{"compound": "CdAuSn", "space_group": "F-43m, #216", "method": "revTPSS", "calculated band gap [eV]": 0.0}
{"compound": "Nb2V3Fe", "space_group": "R-3m, #166", "method": "DFT-LDA", "density of states within about 0.4 eV of the Fermi level [states/eV per atom]": 1.091}